MoO<sub>2</sub>Cl on the Si-terminated tetragonal MoSi<sub>2</sub>(112) surface at an initial O coverage of 12.1 atoms/nm², periodic surface cell of 1.24 square nanometres | rev-vdW-DF2 (remark: the surface itself rearranges; the layer rearranges into a higher form than its reference, and a lower one may exist; the layer has a lower arrangement that the search missed; may include a further rebuilding of the surface) | smallest bond length between Mo of the adsorbate and Si of the surface 2.46 Å | shortest bond from adsorbate Mo to surface Mo 3.27 Å | smallest bond length between Cl of the adsorbate and Si of the surface 2.21 Å | smallest bond length between O of the adsorbate and Si of the surface 1.67 Å | Mo-Cl bond length of the adsorbed species 2.58 Å | longest Mo–O bond in the adsorbed species 1.91 Å